Simulation summary

[DFT-PBEsol] Mg2Cd3ZnS6 (space group #21): hole eff. mass (directional harmonic avg.) = 0.432 m_0, Hill-averaged shear modulus GH = 19.64 GPa, aggregate Young's modulus Y (VRH) = 53.32 GPa, VRH Poisson's ratio = 0.358, longitudinal wave speed cL in a polycrystal = 4.782 km/s
[PET-MAD-S 1.6+D3(BJ) (machine-learned potential)] Si3H12GaN (space group #160): E_f = -0.03 eV/atom
[DFT-r2SCAN] CaScPO (space group #51): Γ-point frequency of the computational cell's topmost phonon branch = 538.0 1/cm
[DFT-HSE06] Al7N3Sb4 (space group R3): calculated band gap = 1.26 eV
[r2SCAN+rVV10] ZrV2S4Se2 (space group P-3m1): E_f = -1.23 eV/atom
[PET-OMAD-S (machine-learned potential)] TaNbMoP3 (space group R3): E_f = -0.95 eV/atom
[N12] Zn2OSe (space group #156), at p = 1 GPa: atomic volume = 16.6 Å3/atom
[DFT-r2SCAN] NiAs-type ScTe (space group P63/mmc), -2% uniaxial strain along [1-100] (remark: without LO-TO splitting): maximum zone-center phonon frequency (no LO-TO splitting) = 217 1/cm
[DFT-HSE06] HfTa2C3 (space group Immm): calculated band gap = 0.00 eV
[DFT-PBEsol] Sc2NiAl (space group #25) (remark: without LO-TO splitting): maximum zone-center phonon frequency (no LO-TO splitting) = 370 1/cm
[DFT-HSE06] CdHg5S2Se4 (space group #1), (001) in-plane biaxial strain of +0.5%: calculated band gap = 0.24 eV
[DFT-PBEsol] ordered Li3AuI0.5Br1.5 (space group #5): E_f = -1.06 eV/atom
[vdW-DF-cx] Zr2GeAsTe2 (space group #115): mean density of states in a window of roughly ±0.2 eV centred on EF = 0.315 states/eV per atom
[DFT-r2SCAN] HfTaW4 (space group #65), in the TiTaW4 lattice: mean density of states in a window of roughly ±0.2 eV centred on EF = 0.565 states/eV per atom, intraband plasma frequency ωp (isotropic average) = 6.230 eV, directionally averaged resistivity–mean free path product = 9.339 10⁻¹⁶ Ω m²
[DFT-HSE06] AuCuInGaSe4 (space group #82): atomic volume = 24.7 Å3/atom
[MACE-MPA-0 (machine-learned potential)] Al3Ga2As5 (space group R3m): atomic volume = 23.5 Å3/atom